Simulation summary

According to r2SCAN, Au2Pb [Fd-3m, cubic] has a ρ of 15.35 g/cm3, a formation energy with respect to competing phases of 14 meV/atom, a cohesive energy of 3.28 eV per atom and a D(EF) of 0.18 per eV per atom.